Simulation summary

HSE predicts that interstitial Zr in monoclinic ZrO2 (P21/c) (charge +1, spin 1/2, about C1 symmetry, nucleus: Zr with 7 O at 2.13 to 2.29 Å and 1 Zr at 2.76 Å, 2.76 Å from the atom with the most spin) (remark: hardly checked against measurements for such a metal; the orbital term is left out, and may be large; the isotropic part lacks core polarization) has a ⁹¹Zr dipolar hyperfine term T (A∥ = a_iso + 2T) of -14.2 MHz.